Computed values

According to RPBE on r2SCAN geometries, the recoil ejection of F from the surface of F/Si(100) at a coverage of 1.7 nm⁻² (substrate initially bare with p(2×2) buckled dimers) (kick along the outward normal to the F atom, which has 1 F-Si bond to the surface and is outermost, 1.18 nm² cell at 0 K) (remark: the same calculation in r2SCAN missed its lab check on differences between elements' cohesive energies) has a single-point removal energy of neutral F with no geometry optimization of 5.51 eV.

According to r2SCAN, Zn/Zr co-substituted wurtzite AlN with cation-site fractions of 8.33% Zn and 8.33% Zr ((0001) film at -3% biaxial strain, one quasi-random Al40Zn4Zr4N48 cell) (remark: not checked against measurements) has a piezoelectrically stiffened longitudinal sound velocity along the c axis of 10.26 km s⁻¹.

At the PBEsol level, the antipolar Pbca phase of Hf0.5Zr0.5O2 with Fe substituted on 12.5% of the cation sites and 3.12% of the O sites vacant for charge compensation (stress-free, one quasi-random Hf14Zr14Fe4O62 cell) (remark: not checked against measurements) shows a short lattice constant of the pseudocubic cell of 5.013 angstrom, an intermediate-length cell edge in the pseudocubic setting of 5.025 angstrom and a long-axis lattice parameter of the pseudocubic cell of 5.194 angstrom.

At the rev-vdW-DF2 level, Al in place of one Cu atom 3.5 Å below the Al-terminated θ-CuAl2(001) surface (remark: this method missed its lab check on pure metals) shows a substitution energy of Al for Cu relative to bulk Al and bulk Cu of 0.87 eV.

At the transition-state theory on rev-vdW-DF2//r2SCAN+rVV10 level, the etch step *Rh + *Cl → RhCl(g) (the Rh is an adatom, and takes Cl from the terrace) on Rh(111) + 1.0 Cl nm⁻² (terrace) (0.99 nm² cell) (remark: not checked against measurements; its electronic state is in doubt; r2SCAN+rVV10's magnetism here may be an artefact; the products lie above the transition state) shows a log10 of the first-order rate constant k (s⁻¹) for crossing the barrier at 25 °C of 8.9, a log10 of the first-order rate constant k (s⁻¹) for crossing the barrier at 250 °C of 10.7 and a log10 of the first-order rate constant k (s⁻¹) for crossing the barrier at 600 °C of 11.6.

According to r2SCAN, La on the Hf site (La_Hf) in monoclinic HZO (HfZrO4) [Pc] (polar orthorhombic phase, Hf and Zr in alternate (001) planes, charge -1) has a Bader charge of one O atom 2.2 Å from the defect center of -1.31 e, a Bader charge of one O atom 2.3 Å from the defect center of -1.33 e, a mean Bader charge per atom for 4 O atoms lying 2.4 Å from the defect center of -1.33 e, a Bader charge of one O atom 2.5 Å from the defect center of -1.33 e, a Bader charge of one O atom 3.0 Å from the defect center of -1.34 e and a Bader charge of one O atom 3.5 Å from the defect center of -1.32 e.

At the r2SCAN+rVV10 level, epitaxial Ta strained to the in-plane lattice of Pd(100) (remark: this method missed its lab check on wetting; the program warned about an electronic state; the slab's magnetism may be an artefact) shows an energy cost per atom of growing monolayer 3 from strain-free bulk metal of 0.32 eV.

According to r2SCAN, an O atom (bonded to 1 In, 1 Ga and 1 Zn; 2.74 Å from the defect) (the higher in coupling of 2 such) at an O vacancy (charge +2; the missing O was bonded to 1 In and 2 Ga; nearest metals In at 2.0 Å, Ga at 2.6 Å, Ga at 2.7 Å, Zn at 3.1 Å and Zn at 3.3 Å) in In-Ga-Zn oxide (amorphous, 2:1:1 metal atomic ratio) (remark: such values missed their lab check; a learned potential made the glass) has a ¹⁷O quadrupole coupling constant (C_Q) of 5.49 MHz and an electric field gradient asymmetry parameter of 0.31.